Computed values

| Formula | Case | Theory | Remark | Result |
|---|---|---|---|---|
| 3-cation-layer free-standing (001) slab of α-PbO₂-structured TiO₂ (Pbcn) | bare slab, Miller indices for a 4.5 × 5.5 × 4.9 Å cell | HSE06 on r2SCAN+rVV10 geometries | not checked against measurements; these methods wrongly put other TiO2 phases below rutile | energy relative to the bulk rutile (P42/mnm) phase 675.3 meV per cation; energy of the crystal that it was cut from relative to the bulk rutile (P42/mnm) phase -6.7 meV per cation |
| bulk α-PbO2-type (Pbcn) SnO2 | - | one-shot HSE06 on r2SCAN+rVV10 orbitals and geometries | not checked against measurements | energy relative to the bulk rutile (P42/mnm) phase 59.5 meV per cation |